DFT results

Task: estimate the scalar-relativistic r²SCAN result for a pair of neutral F and Cs atoms in vacuum (lowest electronic state found, head-on collision, vs. center-of-mass energy) (remark: not checked against measurements).
Answer: distance of closest approach at 1000 eV 0.4928 angstrom and distance of closest approach at 3000 eV 0.3252 angstrom